First-principles data

amorphous Hf65Te35 oxide; r2SCAN+rVV10 (remark: a learned potential made the glass); density (d) 7.671 g cm⁻³; E 96.6 GPa; average cation coordination number 5.67; average bond length 2.077 Å; energy of formation from the elements -2.80 eV/atom
amorphous Co44Fe36P20; r²SCAN (remark: a learned potential made the glass); density (d) 7.627 g cm⁻³; average atomic coordination 12.2; average bond length 2.526 Å; energy of formation from the elements -0.126 eV/atom
a-La<sub>17.6</sub>Ti<sub>12.4</sub>Al<sub>7.5</sub>O<sub>62.5</sub>; r²SCAN (remark: a learned potential made the glass); static relative permittivity 22.1
amorphous germanium-arsenic-selenium (33 at.% Ge, 12 at.% As and 55 at.% Se); r²SCAN (remark: a learned potential made the glass); static relative permittivity 12.6
amorphous Ta80Hf20 oxide; r2SCAN+rVV10 (remark: a learned potential made the glass); density (d) 7.858 g cm⁻³; E 99.3 GPa; average cation coordination number 5.73; average bond length 1.987 Å; energy of formation from the elements -3.14 eV/atom
a-Hf<sub>17.3</sub>Ti<sub>13.5</sub>Mg<sub>3.8</sub>O<sub>65.4</sub>; r²SCAN (remark: a learned potential made the glass); static relative permittivity 20.7
amorphous Hf70Si24Sr6 oxide; r2SCAN with HSE06's shift (remark: a learned potential made the glass); theoretical Tauc gap energy E<sub>T</sub> 5.74 eV; refractive index (633 nm) 1.928
a-IGTO (Sn:In:Ga = 55:31:14); r²SCAN (remark: a learned potential made the glass); static relative permittivity 14.0
amorphous Mg50Si40Al10 oxide; r²SCAN (remark: a learned potential made the glass); form. energy -2.944 eV/atom
a-Al<sub>19.5</sub>Zr<sub>12.4</sub>La<sub>5.6</sub>O<sub>62.5</sub>; r2SCAN+rVV10 (remark: a learned potential made the glass); density (d) 4.567 g cm⁻³; E 130 GPa; average cation coordination number 5.55; average bond length 2.074 Å; energy of formation from the elements -3.47 eV/atom
amorphous As34Sb14Te52; r2SCAN+rVV10 (remark: a learned potential made the glass); density (d) 5.521 g cm⁻³; E 20.0 GPa; average atomic coordination 2.61; average bond length 2.718 Å; energy of formation from the elements 0.0785 eV/atom
amorphous germanium-arsenic-antimony-selenium (37 at.% Ge, 28 at.% As, 5 at.% Sb and 30 at.% Se); r2SCAN with HSE06's shift (remark: a learned potential made the glass); refractive index (1550 nm) 4.134